DFT results

HSE predicts that Li2CdSiSeSTe2 (Cm, #8) (remark: doubtful: it includes the strain energy of another functional's geometry) has an energy of mixing from Li2CdSiSe2Te2 and Li2CdSiS2Te2 in the Fmm2 structure of -1.332 meV/atom.